Computed values

HSE06 hybrid DFT predicts that a thin (010)-oriented layer of PtPd$_{4}$Bi (thickness: approx. 8 Å, indexing: ordered cell, substitution: Au for outermost Pd) has a density of states within about 0.2 eV of the Fermi level of 0.462 states/eV per atom.

HISS gives Hf2Ta2NbC5 (I4/mmm) a density of states within about 0.2 eV of the Fermi level of 0.234 states/eV per atom.

HSE06 hybrid DFT predicts that a (10$\bar{1}$0)-oriented surface of hexagonal FePt$_{2}$ (P$\bar{6}$2m, No. 189) (19.1 Å thick layer) has a density of states within about 0.2 eV of the Fermi level of 0.409 states/eV per atom, a spin polarisation near the Fermi level of -46.90 % and a largest spin moment on one atom of 3.696 μB.

HSE06 hybrid DFT predicts that the (001) surface of ZrTaO4 (P21/c) (7.9 Å film) has a density of states within about 0.2 eV of the Fermi level of 0.326 states/eV per atom.

DFT (PBEsol) predicts that the (001) surface of CoCu3Sn6 (P21/c) (4.6 Å film) has a density of states within about 0.2 eV of the Fermi level of 0.650 states/eV per atom.

r2SCAN meta-GGA predicts that a (10$\bar{1}$0)-oriented surface of hexagonal TaMnGe (P$\bar{6}$2m, No. 189) (5.6 Å thick layer) has a density of states within about 0.2 eV of the Fermi level of 0.661 states/eV per atom, a spin polarisation near the Fermi level of -17.48 % and a largest spin moment on one atom of 3.943 μB.

AM05 predicts that the (001) surface of La8PdSn2 (C2/m) (12.9 Å film) has a density of states within about 0.2 eV of the Fermi level of 1.101 states/eV per atom.

r2SCAN meta-GGA predicts that a (101)-oriented surface of tetragonal CoPt (I4$_{1}$/amd, No. 141) (10.0 Å thick layer) has a density of states within about 0.2 eV of the Fermi level of 0.857 states/eV per atom, a spin polarisation near the Fermi level of -68.23 % and a largest spin moment on one atom of 2.203 μB.

DFT (PBEsol) predicts that a (100)-oriented surface of tetragonal BaAu$_{2}$BiSb (P4/nmm, No. 129) (9.9 Å thick layer) has a density of states within about 0.2 eV of the Fermi level of 0.424 states/eV per atom.

HSE06 hybrid DFT gives a thin (010)-oriented layer of Pt$_{5}$In (~12 Å thick) a density of states within about 0.2 eV of the Fermi level of 0.627 states/eV per atom.

HSE06 hybrid DFT gives a (010)-oriented surface of monoclinic Mo$_{2}$SiGe$_{3}$ (Cm, No. 8) (9.8 Å thick layer) a density of states within about 0.2 eV of the Fermi level of 0.393 states/eV per atom.

r2SCAN+SOC gives the (100) surface of La2Zn2In (P4/mbm) (10.8 Å film) a density of states within about 0.2 eV of the Fermi level of 0.816 states/eV per atom.

DFT-LDA predicts that Mn2Pd3 (I4/mmm) (remark: not the ground state) has a density of states within about 0.2 eV of the Fermi level of 0.578 states/eV per atom, a spin polarisation near the Fermi level of -17.62 % and a largest spin moment on one atom of 3.770 μB. When Mn0.80Pd1.20 (alloy, CuAuI type, P4/mmm) is measured, the ordered moment is 4.2 μB (for Mn, 298 K, neutron diffraction).

r2SCAN meta-GGA gives a (100)-oriented surface of tetragonal YNbSi (I4/mmm, No. 139) (3.9 Å thick layer) a density of states within about 0.2 eV of the Fermi level of 1.312 states/eV per atom.

r2SCAN+rVV10 predicts that a (100)-oriented surface of orthorhombic V$_{2}$AuS$_{4}$ (Imm2, No. 44) (6.3 Å thick layer) has a density of states within about 0.2 eV of the Fermi level of 0.263 states/eV per atom.

HSE06 hybrid DFT predicts that a (100)-oriented surface of tetragonal CaPtCuGa$_{2}$ (P4/nmm, No. 129) (4.3 Å thick layer) (remark: doubtful: the cells may differ in a second way, such as a distortion that only some of them made, so their differences needn't come from the stated change) has a density of states within about 0.2 eV of the Fermi level of 0.518 states/eV per atom.